{"compound": "zinc blende Zn0.67Mg0.33O with Li on 8.33% of the cation sites and compensating vacancies on 4.17% of the O sites", "system": "stress-free, one quasi-random Zn28Mg16Li4O46 cell", "method": "DFT-PBEsol", "remark": "not checked against measurements", "ΔE vs. wurtzite (B4) [meV per formula unit]": 31.2}
{"compound": "monolayer of NbOI2-type TaOFCl (Cl and F on alternate bridges, with the metals paired across Cl)", "system": "high-symmetry nonpolar form, relaxed lattice", "method": "DFT (LDA)", "remark": "not checked against measurements; it has no polar well", "relative energy (polar phase set to zero) [meV per 8-atom cell]": 0.0}
{"compound": "beta-Ga2O3", "space_group": "C2/m", "system": "N on O's site next to Zn on Ga's site, charge +3, at a 4-fold site of Ga and a 3-fold site of O, C1 but nearly Cs symmetry, atom: the defect's N, with 2 O as neighbours", "method": "DFT-r2SCAN", "largest principal self-force constant with all other atoms frozen [eV/Å²]": 36.1, "middle eigenvalue of the on-site force-constant matrix with all other atoms held fixed [eV/Å²]": 21.2, "on-site force constant along the softest direction (all other atoms fixed) [eV/Å²]": 7.08}
{"compound": "wurtzite AlN", "space_group": "P63mc", "system": "Si on Al's site next to Zr on Al's site, charge 0, spin 1, about C1 symmetry, nucleus: Al with 4 N at 1.87 to 1.92 Å, 2.88 Å from the atom with the most spin", "method": "PBEsol on HSE06 geometries", "remark": "the isotropic part lacks core polarization", "isotropic ²⁷Al HFCC [MHz]": 11.8, "²⁷Al dipolar hyperfine coupling b (A∥ = a_iso + 2b) [MHz]": 0.65}
{"compound": "a Ge dangling bond (backed by two O and one Ge) near the interface of GeO2 on Ge(001) (model 2)", "system": "1.1 Å into the amorphous GeO2 from interface 1, total charge 0, reaction: Ge-H + H2O → Ge-OH + H2", "method": "r2SCAN+rVV10 + transition-state theory with a kT/h prefactor", "remark": "one path at one site in one model; an end point may not be fully relaxed; not checked against measurements", "log10 of the ZPE-corrected forward rate constant in s⁻¹ at 125 °C": -5.1, "log10 of the ZPE-corrected forward rate constant in s⁻¹ at 400 °C": 2.5, "zero-point-corrected log10 of the reverse reaction rate in s⁻¹ at 125 °C": -2.2, "zero-point-corrected log10 of the reverse reaction rate in s⁻¹ at 400 °C": 4.2}
{"compound": "monoclinic zirconia", "system": "gallium on the zirconium site, charge 0, spin 1/2, about C1 symmetry, nucleus: O with 1 Ga at 2.16 Å and 2 Zr at 2.28 to 2.29 Å, with the most spin", "method": "DFT-HSE06", "remark": "a lower, rearranged state exists", "¹⁷O A_iso [MHz]": -48.2, "anisotropic part b of the ¹⁷O hyperfine interaction (A∥ = a_iso + 2b) [MHz]": -129, "¹⁷O quadrupole coupling constant [MHz]": -14.6, "quadrupole asymmetry parameter": 0.26, "Voronoi atomic spin population ρ [electrons]": 0.893, "l = 0 projected spin population in the atom's PAW sphere [electrons]": 0.013}
{"compound": "fourth transition state in the aqueous cleavage of the Si-O bond of Si(OSiH3)3-OH (a cluster model of SiO2) by water (helped by H2PO4⁻)", "system": "3 further explicit waters, etchant at 1 mol/L, associative path; at this point: Si-O breaks", "method": "ωB97M-V/SMD//B3LYP-D4", "Si-O Wiberg bond order (bond to the leaving group)": 0.19, "IAO partial charge of the central Si [e]": 1.90, "IAO charge q(O) of the leaving atom [e]": -0.74}
{"compound": "interstitial oxygen in amorphous indium gallium oxide (In:Ga = 1:5)", "system": "average over sites", "method": "DFT-HSE06", "remark": "a learned potential made the glass; not checked against measurements; a lower hop is often missed", "lowest single-hop barrier (charge -2, the spare oxide ion moves on) [eV]": 0.89}
{"compound": "amorphous oxide with a metal composition of In:Ga:Zn = 2:3:1", "system": "In atom (bonded to 6 O; 2.62 Å from the defect) at interstitial H (charge -1; as a hydroxyl; nearest metals In at 2.6 Å, In at 2.7 Å, In at 2.7 Å, In at 2.8 Å and In at 2.9 Å)", "method": "HSE06 on r2SCAN geometries", "remark": "such values missed their lab check, which had only other elements; a learned potential made the glass; it may ionize in a larger cell; metals trap two of the electrons, and in HSE06 such forms are almost never as stable as charge +1; includes a lasting rearrangement of the glass", "QCC C_Q for In-115 [MHz]": 157}
{"compound": "La on Si's site near the interface of SiO2 on the polar faces of 4H-SiC", "system": "3.0 Å into the amorphous SiO2 from interface 2, the C face, (000-1), of 4H-SiC against SiO2, at a site bonded to 1 C + 3 O, Fermi level at the VBM of 4H-SiC, against double hcp La and Si", "method": "HISS", "remark": "one site in one model; includes a wider rearrangement of the stack; not converged with the cell's size; a hybrid's energy for a metal is a doubtful reference; not checked against measurements", "defect formation energy E_f for q = +1 [eV]": -0.68}
{"compound": "Ta at the Σ9 (114)[1-10] symmetric tilt grain boundary in bcc W", "system": "substituting for W, 4.69 solute atoms per nm²", "method": "PBEsol + Landauer transport", "remark": "the same calculation in r2SCAN missed its lab check on pure metals' clean boundaries; may not be converged", "added area-specific resistance vs. the undoped boundary [fΩ m²]": -0.1, "Sharvin-corrected specific resistance [fΩ m²]": 1.13, "mean electron reflectivity [%]": 51.8, "G/A (Landauer) [×10¹⁵ S/m²]": 0.4587}
{"compound": "F at the coincidence interface of Ru(0001) with Ti(0001)", "system": "one solute atom per 1.01 nm², matched at 16:13 surface cells, rotated by 13.9°, Ti strained by 2.2% and 2.2%", "method": "DFT-r2SCAN", "remark": "not checked against measurements; an idealized interface, with no sites tried inside the Ti; a lower structure may exist; a lower, rearranged form isn't counted; the conductor would break within itself first", "surface segregation energy of the solute at the Ti fracture surface relative to a substitutional site in bulk Ru (negative = favorable) [eV]": -7.55}
{"compound": "interstitial O in amorphous In-Zn oxide (In:Zn = 5:1)", "system": "at a site where it rests at charge 0 as a peroxide ion, with O bonded to In at 2.12 Å, In at 2.19 Å, and O bonded to In at 2.18 Å, In at 2.42 Å", "method": "HSE06 (relaxed in HSE06)", "remark": "a learned potential made the glass; not checked against measurements, and a related check on crystals missed; the RPA puts such levels lower in energy; one site in one model", "E_CBM - E(-2/0) [eV]": 0.36}
{"compound": "carbon (C)", "space_group": "#227", "system": "complex of germanium on a lattice site and magnesium on a lattice site, charge -1, spin 1/2, about Cs symmetry, nucleus: C with 4 C at 1.55 to 1.58 Å, 2.56 Å from the atom with the most spin, mean of 2 alike", "method": "DD-PBE0 on HSE06 geometries", "isotropic ¹³C hyperfine coupling constant [MHz]": 19.1, "anisotropic ¹³C HFC A_aniso (A∥ = A_iso + 2A_aniso) [MHz]": 1.39, "Voronoi atomic spin population ρ [electrons]": 0.012}
{"compound": "Ca-doped wurtzite ZnO with Ca on 8.33% of cation sites", "system": "(0001) film, εxx = εyy = -1%, single SQS cell (Zn44Ca4O48), lowest unconstrained switching pathway found, 48 f.u. switched", "method": "r2SCAN+rVV10", "volume per cation at the transition state [Å3]": 24.44, "c/a ratio at the transition state": 1.662, "calculated Eg (at the transition state) [eV]": 1.41}
{"compound": "α-cristobalite SiO2(101) with 4.9 F per nm²", "system": "ligand transfer F* + CH3COOH → CH3COO* + HF, which hands CH3COO to a top Si atom (originally bonded to 3 O and 1 F), 1.63 nm² cell", "method": "transition-state theory on RPBE//r2SCAN+rVV10", "remark": "r2SCAN+rVV10 missed its lab check on barriers", "log10 of the rate per vacant site in s⁻¹ for barrier crossing from the gas phase, 1 Torr and 150 °C": -13.6, "log10 of the rate per vacant site in s⁻¹ for barrier crossing from the gas phase, 1 Torr and 250 °C": -10.9, "log10 of the rate per vacant site in s⁻¹ for barrier crossing from the gas phase, 1 Torr and 350 °C": -9.1}
{"compound": "amorphous In-Ga-Zn oxide (In:Ga:Zn = 2:1:3)", "system": "O atom (bonded to 1 In and 3 Zn; 2.56 Å from the defect) at an O vacancy (charge 0; the missing O was bonded to 3 In and 1 Zn; nearest metals In at 2.2 Å, In at 2.3 Å, Zn at 2.4 Å, Zn at 3.2 Å and Zn at 3.2 Å)", "method": "DFT-r2SCAN", "remark": "such values missed their lab check; a learned potential made the glass; it may ionize in a larger cell; includes a lasting rearrangement of the glass", "C_Q (e²qQ/h) of ¹⁷O [MHz]": 2.90, "η (EFG)": 0.17}
{"compound": "thermal ALD of ZrSi2 on Si-terminated ZrSi2(021) (axes c < a < b) from ZrF4, then SiH3Cl", "system": "doses: 10 Pa for 2 s then 100 Pa for 10 s, with 5 s purges", "method": "a mean-field microkinetic model on rev-vdW-DF2 (worse than guessing on published processes)", "remark": "this model missed its lab check; some by-products' volatility is assumed; self-limited growth", "net Si loading per cycle at T = 400 °C [atoms/nm²]": 1.1, "net Zr loading per cycle at T = 400 °C [atoms/nm²]": 0.57}
{"compound": "hydroxylated monoclinic HfO2(-111), with 2.3 terminal OH and 2.3 bridging OH per nm²", "system": "band of the antisymmetric Hf-O stretch of O bonded to four Hf (one mode per cell) at the reacting site before the step O-H* + O-Hf(OH)3* → (O)2Hf(OH)2* + H2O (earlier: HfCl4 binds at O-H and loses Cl as HCl, then H2O replaces the grafted group's Cl with OH, releasing HCl (three times)), 1.3 nm² cell", "method": "rev-vdW-DF2", "mean length of the bonds involved in the stretch [Å]": 2.216}
{"compound": "amorphous As2Se3 network", "system": "one N2 molecule, TS geometry at one supercell's bottleneck, centred 2.17 Å from the nearest atom of the empty host, with a closest N–As contact of 2.96 Å", "method": "r2SCAN+rVV10", "remark": "a learned potential made the glass; one of the path's saddles is unconfirmed, so the barrier may be too low; a lower path may be missing; the top is approximate, as no saddle converged", "rigid-host harmonic ω_max of the guest [cm^-1]": 2420, "2nd highest harmonic normal-mode frequency of the gas species with the glass network fixed [cm^-1]": 240, "3rd largest harmonic wavenumber of the guest species with the host immobilized [cm^-1]": 160, "harmonic wavenumber ν̃ of the 4th highest guest mode in a rigid glass matrix [cm^-1]": 130, "harmonic wavenumber ν̃ of the 5th highest guest mode in a rigid glass matrix [cm^-1]": 100}
{"compound": "a-InZnO (In:Zn = 1:5)", "system": "O atom (bonded to 1 In and 3 Zn; 3.10 Å from the defect) at interstitial H (charge +1; as a hydroxyl; nearest metals Zn at 2.4 Å, Zn at 2.4 Å, Zn at 2.5 Å, Zn at 2.8 Å and Zn at 2.8 Å)", "method": "DFT-r2SCAN", "remark": "such values missed their lab check; a learned potential made the glass", "C_Q (e²qQ/h) of ¹⁷O [MHz]": 1.43, "η (EFG)": 0.52}
{"compound": "wurtzite ZnO", "space_group": "P63mc", "system": "Cd migration by the vacancy mechanism, path: the lowest for long-range travel, on Zn's site, paired with a vacancy of Zn, charge -2", "method": "DFT-r2SCAN", "remark": "not checked against measurements", "activation energy for migration [eV]": 1.09}
{"compound": "the gas-phase silylation Al(CH3)3 + Si2Cl6 → Al(SiCl3)(CH3)2 + SiCl3CH3", "method": "PBE0-D3(BJ)//ωB97X-D3(BJ)", "remark": "not checked against measurements", "heat of reaction ΔH at 298 K [kJ/mol]": -37.3}
{"compound": "zinc sulfide (ZnS)", "space_group": "#186", "system": "(10-10) cleavage, WZ, layer spacing at cut 2.20 Å, both faces Zn–S terminated", "method": "DFT-r2SCAN", "decohesion stress at 1.4 Å opening without atomic relaxation [GPa]": 5.51, "decohesion stress at 1.9 Å opening without atomic relaxation [GPa]": 2.79, "decohesion stress at 2.6 Å opening without atomic relaxation [GPa]": 1.08, "decohesion stress at 3.6 Å opening without atomic relaxation [GPa]": 0.24}